{"compound": "monoclinic Mg₂GaAl", "space_group": "C2/m", "method": "r²SCAN", "optical dielectric constant (real part, 633 nm)": -24, "imaginary part of the dielectric constant at a wavelength of 633 nm": 33}
{"compound": "tetragonal Sr₂ScPt₄Zn₃", "space_group": "P4̄m2", "method": "r²SCAN", "CIE 1976 lightness": 78, "a* value": -1, "CIE b*": 9, "metric chroma C*ab": 10}
{"compound": "orthorhombic NiScGaO₄", "space_group": "Imma", "method": "r2SCAN+U", "Curie–Weiss temperature [K]": -14}
{"compound": "orthorhombic Ta₂NiRh₂", "space_group": "Cmc2₁", "method": "r²SCAN", "Bader volume averaged over Ta sites [Å³]": 13.2, "Bader volume averaged over Ni sites [Å³]": 12.8, "Bader volume averaged over Rh sites [Å³]": 17.9}
{"compound": "monoclinic C₈H₁₆N₄O₂", "space_group": "P2₁/c", "method": "r2SCAN+rVV10", "effective mass mn* for electrons 6° away from [101] [m0]": 0.62, "me*[010] [m0]": 1.1, "effective mass mn* for electrons 8° away from [101̄] [m0]": 2.4}
{"compound": "rhombohedral Sc₃VO₆", "space_group": "R3̄", "method": "r2SCAN+U", "mean Bader effective charge QB of Sc [e]": 2.09, "mean Bader effective charge QB of V [e]": 1.95, "mean Bader effective charge QB of O [e]": -1.37}
{"compound": "orthorhombic Mg₁₄NiAlO₁₆", "space_group": "Pmmm", "method": "r2SCAN+U", "nearest-neighbour Al–O distance [Å]": 1.81, "nearest-neighbour Mg–O distance [Å]": 2.03, "nearest-neighbour Ni–O distance [Å]": 2.08}
{"compound": "hexagonal SrIr₃B₂", "space_group": "P6/mmm", "method": "r²SCAN", "Ir 5d electron count per atom (filled states)": 8.0, "mean energy of the filled iridium 5d states measured from the Fermi level [eV]": -3.49, "B 2p electron count per atom (filled states)": 2.6, "mean energy of the filled boron 2p states measured from the Fermi level [eV]": -4.97}
{"compound": "Sr3TeO6", "space_group": "P21/c", "method": "r²SCAN", "convex hull distance ΔE_hull [meV per atom]": 6, "cohesive energy per atom [eV/atom]": 5.02, "crystallographic density Dx [g/cm^3]": 5.42, "spin-orbit-corrected formation energy per atom [eV/atom]": -2.545}
{"compound": "rhombohedral Li₄BiSc₃S₈", "space_group": "R3̄m", "method": "r2SCAN shifted to the HSE06 gap", "refractive index at 589 nm (E ⊥ c)": 2.84, "refractive index along the c axis at 589 nm": 2.59}
{"compound": "monoclinic Cs₃ScNp₂Te₆", "space_group": "C2/m", "method": "r2SCAN+rVV10 shifted to the HSE06 gap", "long-wavelength refractive index": 2.53, "optical permittivity ε_opt": 6.39, "RI at 589 nm": 3.12, "Δn (long-wavelength limit)": 0.275, "birefringence at 589 nm": 0.919, "direct absorption onset at α = 1 μm⁻¹ [eV]": 1.82}
{"compound": "monoclinic caesium diuranate (Cs₂U₂O₇)", "space_group": "C2/m", "method": "r²SCAN", "elastic stiffness constant C11 [GPa]": 165, "elastic stiffness constant C12 [GPa]": 73.9, "elastic stiffness constant C13 [GPa]": 24.5, "elastic stiffness constant C22 [GPa]": 125, "elastic stiffness constant C23 [GPa]": 23.9, "elastic stiffness constant C33 [GPa]": 49.3}
{"compound": "tetragonal CaLa₂SnN", "space_group": "P4/mmm", "method": "r2SCAN+rVV10", "unscreened plasma energy of the conduction electrons [eV]": 3.25, "lowest-energy plasmon [eV]": 6.93, "absorptance averaged over the solar spectrum in the opaque limit [%]": 59, "daylight transmission at 10 nm thickness [%]": 36, "energy width ΔE of the hyperbolic window [eV]": 0.00, "average imaginary part of the interband relative permittivity (800–2500 nm)": 9.9}
{"compound": "orthorhombic LaCuGe₂", "space_group": "Cmcm", "method": "r²SCAN", "elastic stiffness constant C44 [GPa]": 62.4, "elastic stiffness constant C55 [GPa]": 54.2, "elastic stiffness constant C66 [GPa]": 60.3}
{"compound": "monoclinic Na₃FeIn₂O₆", "space_group": "C2/m", "method": "r2SCAN+U", "convex hull distance ΔE_hull [meV per atom]": 18, "crystallographic density Dx [g/cm^3]": 5.28}
{"compound": "rhombohedral TlMoCl₆", "space_group": "R3̄m", "method": "r2SCAN+U+rVV10", "net spin moment [μB per atom]": 0.12}
{"compound": "triclinic Bi₂CrPaO₆", "space_group": "P1", "method": "r2SCAN+U", "mean Cr spin moment together with the spin it induces in its surroundings [μ_B]": 3}
{"compound": "orthorhombic Ba₂LaCu₂CoO₇", "space_group": "Pmmm", "method": "r2SCAN+U", "formation energy from the elements [eV/atom]": -2.14}
{"compound": "La2IrGa3", "space_group": "Cm", "method": "r²SCAN", "reflectance at 450 nm [%]": 51, "reflectance at 550 nm [%]": 53, "reflectance at 633 nm [%]": 53, "reflectance at 650 nm [%]": 54}
{"compound": "tetragonal Mg₂Rh₅ZnAs₂", "space_group": "P4/mbm", "method": "r²SCAN", "plasma frequency ωp [eV]": 3.51, "square root of the mean-square Fermi velocity [×10⁵ m/s]": 4.96, "ρλ [×10⁻¹⁶ Ω m²]": 21.1, "lowest free-carrier plasma energy [eV]": 2.33, "largest principal plasma frequency [eV]": 5.11, "ρλ along the most favorable axis [×10⁻¹⁶ Ω m²]": 10.4}
{"compound": "orthorhombic Mg₃InAl", "space_group": "Pnma", "method": "r²SCAN", "PDOS(EF) of indium 5s orbitals per eV per atom of In": 0.072, "PDOS(EF) of indium 5p orbitals per eV per atom of In": 0.46, "PDOS(EF) of aluminum 3p orbitals per eV per atom of Al": 0.39}
{"compound": "C12H14MnN4O14", "space_group": "P-1", "method": "HSE", "calculated band gap Eg [eV]": 1.51}
{"compound": "tetragonal Co₂MoGa", "space_group": "P4/mmm", "method": "r²SCAN", "unscreened plasma energy of the conduction electrons [eV]": 4.61, "lowest unscreened intraband plasma energy over electric-field directions [eV]": 3.95, "lowest-energy plasmon [eV]": 15.50, "absorptance averaged over the solar spectrum in the opaque limit [%]": 41, "daylight transmission at 10 nm thickness [%]": 20, "energy width ΔE of the hyperbolic window [eV]": 0.00}
{"compound": "orthorhombic Mg₂Pd₅Sb", "space_group": "Pbam", "method": "r²SCAN", "plasma frequency ωp [eV]": 3.57, "square root of the mean-square Fermi velocity [×10⁵ m/s]": 4.38, "ρλ [×10⁻¹⁶ Ω m²]": 18.7, "lowest free-carrier plasma energy [eV]": 3.22, "largest principal plasma frequency [eV]": 3.84, "ρλ along the most favorable axis [×10⁻¹⁶ Ω m²]": 16.2}